First-principles data

DFT-PBE run on In3GaSb4 [Cm], (010) surface, 6.9 Å film finished: ⟨d_NN⟩ = 2.784 Å, height difference between the highest and lowest nuclei in the film = 5.293 Å, closest atom–atom distance = 2.677 Å
DFT-PBEsol run on RhCo, slab model of the (001) surface, ~8 Å thick ({10-11} of the parent hexagonal lattice), outermost Co replaced by Ni finished: magnetic moment = 0.94 μB per atom
DFT (r2SCAN) run on SrTiO3 (strontium titanate) [P6_3/mmc, hexagonal], neutral titanium vacancy (V_{Ti}) (site 1 of 2), 30-atom supercell, referenced to the pure elements (remark: doubtful: it includes the strain energy of another functional's geometry) finished: E_f = 15.33 eV
DFT-PBEsol run on ScAl3O6 [R3, rhombohedral] finished: K_0 = 218 GPa
PET-OMat-S (machine-learned potential) run on Sn3PbSe3S [P4/mmm, tetragonal] finished: formation enthalpy = -0.45 eV atom⁻¹
DFT (LDA) run on RuIr [P4/mmm, tetragonal], (110) facet, t_film = 9.5 Å finished: calculated energy band gap = 0.00 eV
DFT-PBE run on Sn2GeSi [R3m, rhombohedral] finished: mean atomic volume = 28.9 A^3/atom
DFT-PBE run on PtCuAl3 [P3m1, trigonal], neutral copper antisite on the platinum site (Cu_{Pt}), 30-atom host supercell finished: average nearest-neighbor outward relaxation at the defect site = -0.022 Å, maximum host-atom displacement = 0.047 Å
DFT-PBEsol run on alpha-tantalum hemicarbide [P-3m1, trigonal], (11-20) facet, t_film = 6.2 Å finished: DOS within ~0.2 eV of E_F = 0.960 states/eV per atom
HSE06@PBE run on AlBN2 [Cm, monoclinic], (010) facet, t_film = 4.0 Å finished: calculated minimum direct energy gap = 2.470 eV
DFT-PBEsol run on Mg5S3Se2 [R3m, rhombohedral], (11-20) facet, t_film = 8.2 Å finished: calculated minimum direct energy gap = 2.945 eV
DFT (r2SCAN) run on rock salt hafnium carbide [Fm-3m, cubic], neutral carbon vacancy (V_{C}), hafnium-rich, 32 atoms/cell finished: E_f = -0.63 eV
DFT-PBEsol run on Ge2N2O [Cmc2_1, orthorhombic], (110) facet, t_film = 19.7 Å finished: conduction band minimum below the vacuum level = 4.57 eV
DFT-PBE run on w-boron nitride [P6_3mc, hexagonal] (remark: doubtful: it includes the strain energy of another functional's geometry) finished: formation enthalpy = -1.16 eV atom⁻¹ [expt.: formation enthalpy = -262 kJ/mol, or -1.36 eV/atom (w-BN (wurtzitic), 298 K, derived from measured w-BN to h-BN transformation enthalpy, differential scanning calorimetry)]
DFT-PBEsol run on ZrSn2Se5S, atomically thin sheet finished: VBM depth below vacuum = 5.90 eV
DFT-PBE run on Cs2TaCl6 [Fm-3m, cubic], (111) facet, t_film = 12.3 Å finished: surface energy per unit area = 0.06 J/m²